Computed values

SiGe2Sb4 in P21/m
functional: DFT (r2SCAN)
mean Sb-site bond distance (CN = 3): 2.706 angstrom

B2NSb in C2/m
functional: rVV10
mean Sb-site bond distance (CN = 3): 2.413 angstrom

In2B2N3Sb in No. 8
functional: DFT-PBE
mean Sb-site bond distance (CN = 3): 2.768 angstrom

Al3B3N5Sb in No. 8
functional: DFT-PBEsol
mean Sb-site bond distance (CN = 3): 2.410 angstrom

Al2B4N5Sb in No. 8
functional: r2SCAN+rVV10
remark: doubtful: the cells may differ in a second way, such as a distortion that only some of them made, so their differences needn't come from the stated change
mean Sb-site bond distance (CN = 3): 2.271 angstrom

ordered Si0.5Ge2.5Sb4 in No. 6
functional: DFT-PBEsol
mean Sb-site bond distance (CN = 3): 2.709 angstrom